Computed values

Within r2SCAN, NaCaNi in No. 164 is found to have a 3d-projected local density of states at the Fermi level per eV per calcium atom of 0.32 and a 3d-projected local density of states at the Fermi level per eV per nickel atom of 0.43.
Within r2SCAN, MnAu4Al in No. 12 is found to have a Bader volume averaged over Mn sites of 10.9 Å3, a Bader volume averaged over Au sites of 20.5 Å3 and a Bader volume averaged over Al sites of 6.5 Å3.
Ag5As in No. 8 was studied in r2SCAN, where its average QTAIM charge of Ag equals 0.05 e and its average QTAIM charge of As equals -0.25 e.
Within r2SCAN, Sc4Ga5Si2 in No. 10 is found to have a principal component of the electric field gradient at the silicon site of -2.10 ×10²¹ V/m² and an electric field gradient asymmetry η at the silicon nucleus of 0.52.
Within r2SCAN, Ba2Pd2Ga in No. 43 is found to have a product of resistivity and electron mean free path along the least favourable axis of 40.3 ×10⁻¹⁶ Ω m².
Ag5Fe2F12 in No. 12 was studied in r²SCAN+U, where its energy separation to the next valence band of the same spin equals 0.14 eV.
Within r2SCAN, Sr2Ga2Al3 in No. 12 is found to have a V/N of 25.2 Å³ per atom.
MgRhPt2 in P4/mmm was studied in r2SCAN, where its principal component of the electric field gradient at the magnesium site equals 0.11 ×10²¹ V/m², its electric field gradient asymmetry η at the magnesium nucleus equals 0.00, its Mg NQCC (absolute value) equals 0.530 MHz, its highest zero-field quadrupole resonance frequency of the Mg nuclei equals 0.159 MHz, its principal component of the electric field gradient at the rhodium site equals -2.72 ×10²¹ V/m² and its electric field gradient asymmetry η at the rhodium nucleus equals 0.00.
Sr3AlP3 in No. 62 was studied in r2SCAN, where its r2SCAN-calculated gap in the absence of spin-orbit effects equals 1.06 eV.
Within r2SCAN, Ba5Ru2O9Cl2 in No. 194 is found to have a largest sphere-integrated spin magnetisation of 1.42 μB and an energy difference E_non-AM − E_AM between the most stable non-altermagnetic and altermagnetic orders of -8.7 meV per magnetic atom.
TaMoSb in No. 129 was studied in r²SCAN+rVV10, where its Sb 5p electron count per atom (filled states) equals 3.2 and its DOS-weighted average of E − E_F over occupied Sb 5p states equals -3.41 eV.
Within r2SCAN, LaPt4In in No. 216 is found to have a R at λ = 450 nm of 55 %, a R at λ = 550 nm of 58 %, a R at λ = 633 nm of 55 % and a R at λ = 650 nm of 54 %.